{"formula": "Te4O9", "sg": "R-3", "xc": "r2SCAN+rVV10", "specific heat capacity at constant volume c_V (T = 298 K) [J/g·K]": 0.377}
{"formula": "LuCuO₃", "sg": "#62", "xc": "r2SCAN", "specific heat capacity at constant volume c_V (T = 298 K) [J/g·K]": 0.338}
{"formula": "L-antimony(III) oxyfluoride", "xc": "r2SCAN+rVV10", "specific heat capacity at constant volume c_V (T = 298 K) [J/g·K]": 0.395}
{"formula": "Sr3Ta6Si4O26", "sg": "P-62m", "xc": "r2SCAN", "specific heat capacity at constant volume c_V (T = 298 K) [J/g·K]": 0.374}
{"formula": "BaIn₂P₂", "sg": "#11", "xc": "r2SCAN+rVV10", "specific heat capacity at constant volume c_V (T = 298 K) [J/g·K]": 0.273}
{"formula": "Li3Ga(BO3)2", "sg": "P-1", "xc": "r2SCAN", "specific heat capacity at constant volume c_V (T = 298 K) [J/g·K]": 0.897}
{"formula": "KNa₂AuO₂", "sg": "#58", "xc": "r2SCAN", "specific heat capacity at constant volume c_V (T = 298 K) [J/g·K]": 0.421}
{"formula": "Ga2Ti2O7", "sg": "P21/c", "xc": "r2SCAN", "specific heat capacity at constant volume c_V (T = 298 K) [J/g·K]": 0.578}
{"formula": "Gd₂MoO₃(SeO₃)₃", "sg": "#2", "xc": "r2SCAN", "specific heat capacity at constant volume c_V (T = 298 K) [J/g·K]": 0.405}
{"formula": "Ag₅Cr₂F₁₂", "sg": "#12", "xc": "r2SCAN+U", "specific heat capacity at constant volume c_V (T = 298 K) [J/g·K]": 0.475}
{"formula": "PTO", "sg": "#148", "xc": "r2SCAN+rVV10", "specific heat capacity at constant volume c_V (T = 298 K) [J/g·K]": 0.325}
{"formula": "B₂AsP", "sg": "#115", "xc": "r2SCAN", "specific heat capacity at constant volume c_V (T = 298 K) [J/g·K]": 0.494}